Calculated properties

Calculations on orthorhombic Ge1 N1 Sn1 Y4 (space group No. 63) with r2SCAN meta-GGA yield a shortest Y–N bond length of 2.31 Å, a shortest Y–Ge bond length of 3.03 Å and a shortest Y–Sn bond length of 3.06 Å. With r2SCAN meta-GGA, we obtain for orthorhombic Nb1 Pt1 Ru1 (space group No. 63) a shortest Nb–Ru bond length of 2.64 Å and a nearest-neighbour Pt–Pt distance of 2.76 Å. With r2SCAN meta-GGA, we obtain for monoclinic Ge1 K2 O6 Rh2 (space group No. 12) a shortest Ge–O bond length of 1.94 Å, a shortest Rh–O bond length of 2.06 Å and a shortest K–O bond length of 2.66 Å. With r²SCAN+U+rVV10, we obtain for trigonal Br6 Cr1 K1 Sr1 (space group No. 163) a shortest Cr–Br bond length of 2.53 Å, a shortest Sr–Br bond length of 3.03 Å and a shortest K–Br bond length of 3.22 Å. Calculations on hexagonal Au1 C2 Hf4 Si1 (space group No. 187) with r2SCAN meta-GGA yield a shortest Hf–C bond length of 2.28 Å, a shortest Hf–Si bond length of 2.80 Å and a shortest Hf–Au bond length of 2.93 Å. With r²SCAN+rVV10, we obtain for monoclinic Cs2 S2 Se1 Si1 (space group No. 12) a shortest Si–S bond length of 2.07 Å, a shortest Si–Se bond length of 2.23 Å and a shortest Cs–S bond length of 3.49 Å. Calculations on rhombohedral Li3 Pa1 S8 Y3 (space group No. 166) with r2SCAN meta-GGA yield a shortest Pa–S bond length of 2.72 Å, a shortest Y–S bond length of 2.75 Å and a shortest Li–S bond length of 2.76 Å. With r²SCAN+rVV10, we obtain for tetragonal Cu2 Ga1 Te4 Zn1 (space group No. 121) a shortest Cu–Te bond length of 2.54 Å, a shortest Zn–Te bond length of 2.62 Å and a shortest Ga–Te bond length of 2.63 Å. With r2SCAN meta-GGA, we obtain for tetragonal Hf1 Nb1 Ru2 (space group No. 123) a shortest Hf–Ru bond length of 2.77 Å and a shortest Nb–Ru bond length of 2.77 Å. With r²SCAN+U, we obtain for Rb2NiOsO6 (space group P-3m1) a shortest Os–O bond length of 1.86 Å, a shortest Ni–O bond length of 2.04 Å and a shortest Rb–O bond length of 3.05 Å. Calculations on rhombohedral Ag3 Cl1 S3 Te1 (space group No. 160) with r²SCAN+rVV10 yield a shortest Te–S bond length of 2.38 Å, a shortest Ag–S bond length of 2.51 Å and a shortest Ag–Cl bond length of 2.67 Å. Calculations on Na2Cu(C5O5)2·6H2O (space group P-1) with r²SCAN+rVV10 yield a shortest H–O bond length of 0.96 Å, a shortest C–O bond length of 1.24 Å, a shortest Cu–O bond length of 1.93 Å and a shortest Na–O bond length of 2.33 Å.